Simulation summary

According to rev-vdW-DF2//r²SCAN+rVV10, the etch step (*O)3SiF + CH3F(g) → (*O)2SiF2 + *OCH3 (CH3F breaking the Si-O back bond) on SiO₂(101) (α-cristobalite, 4.9 F/nm²) (1.63 nm² cell) (remark: not checked against measurements) has an initial-state adsorption energy Ead (negative for binding) of -0.25 eV and a product energy minus the sum of the isolated reactant energies of 0.25 eV.

At the HSE06-D3(BJ)//r²SCAN+rVV10 level, the reaction Ga(CH3)3(g) → Ga(CH3)2* + CH3* (dissociative adsorption) at two bonded surface atoms (bare Si and bare Si) on otherwise H-terminated Si(110) (1.25 nm² cell) (remark: not checked against measurements) shows a pre-reaction adsorption energy, negative when bound of -0.78 eV and a reaction energy with the separated reactants as the zero of energy, to the product of -3.00 eV.